{"formula": "monoclinic Cu2S5", "sg": "P21", "xc": "r²SCAN+rVV10", "ρ_calc [g/cm^3]": 3.37, "cohesive energy per atom [eV per atom]": 3.46}
{"formula": "cubic SnPd4Sb12", "sg": "Im-3", "xc": "r2SCAN meta-GGA", "formation energy per atom [eV per atom]": -0.17}
{"formula": "tetragonal InAgGeS4", "sg": "I-4", "xc": "r²SCAN+rVV10", "volume per atom [Å³/atom]": 24.2}
{"formula": "β-SbO2", "xc": "r²SCAN+rVV10", "shear modulus [GPa]": 78, "Young's modulus E [GPa]": 188}
{"formula": "rhombohedral CrPbO3", "sg": "R-3", "xc": "r²SCAN+rVV10", "magnetic moment per atom [μB/atom]": 0.40}
{"formula": "tetragonal ZrBr", "sg": "P4/nmm", "xc": "DFT (PBE)", "ρ_calc [g/cm^3]": 5.23, "decomposition energy ΔE_d (compound minus competing phases) [meV per atom]": 270, "cohesive energy per atom [eV per atom]": 4.53, "total density of states (TDOS) at E_F [per eV per atom]": 0.98}
{"formula": "monoclinic CrBr2", "sg": "P21/c", "observed": "CrBr2 (C2/m): cohesive energy = 3.18 eV per atom (heats of formation); CrBr2 (monoclinic, C2/m): density = 4.236 g/cm³ (298 K)", "xc": "r²SCAN+rVV10", "ρ_calc [g/cm^3]": 4.49, "cohesive energy per atom [eV per atom]": 3.21}
{"formula": "rhombohedral CoAgS2", "sg": "R-3m", "case": "gap: HSE06, wavelength: 2000, thickness: 500", "xc": "an independent-particle absorption spectrum (r²SCAN+rVV10, shifted to HSE06's gap)", "computed optical absorption edge minus bandgap [eV]": 1.23, "variation of the optical absorption onset with polarisation [eV]": 0.00}
{"formula": "orthorhombic WBI2Cl4", "sg": "Pmma", "xc": "r²SCAN+U+rVV10", "magnetic moment per atom [μB/atom]": 0.00}
{"formula": "monoclinic FeLiCl4", "sg": "P21/c", "xc": "r²SCAN+U+rVV10", "volume per atom [Å³/atom]": 20.4}
{"formula": "KMn2S2", "sg": "I4/mmm", "xc": "DFT (PBE)", "magnetic moment per atom [μB/atom]": 0.00}
{"formula": "cubic TaRbF6", "sg": "Fm-3m", "xc": "r2SCAN meta-GGA", "decomposition energy ΔE_d (compound minus competing phases) [meV per atom]": 27}